DFT-r2SCAN predicts that an O atom (bonded to 1 In, 2 Ga and 1 Zn; 2.95 Å from the defect) at an O vacancy (charge +2; the missing O was bonded to 3 Ga; nearest metals Ga at 1.7 Å, Ga at 2.1 Å, Ga at 2.7 Å, Ga at 2.7 Å and In at 3.3 Å) in amorphous phase of InGaZnO$_4$ (3 K/ps quench) (remark: not checked against measurements; a learned potential made the glass; includes a lasting rearrangement of the glass; without the cell's charged background, about 0.2 eV higher per unit of positive charge; with the core hole its sign may differ) has an O 1s binding energy shift in the initial-state approximation, relative to the O mean in the pristine film of -0.15 eV and an initial-state oxygen 1s core-electron binding energy minus that of the same atom without the defect of -0.07 eV.